{"formula": "Cs2CuNiCl6", "sg": "P-3m1, no. 164", "case": "using the Rb2CuNiCl6 cell parameters", "xc": "DFT-r2SCAN", "remark": "doubtful", "spin polarization around the Fermi energy [%]": -99.99}